Calculated properties

Within r2SCAN on HSE06 geometries, C on N's site next to Ga on Al's site in wurtzite AlN [P63mc] (charge 0, spin 1/2, about C1 symmetry, nucleus: Ga with 1 C at 1.93 Å and 3 N at 1.95 to 1.96 Å, part of the defect, 1.93 Å from the atom with the most spin) is found to have a CQ(⁶⁹Ga) of -26.9 MHz and a local spin population from Voronoi analysis of -0.004 electrons.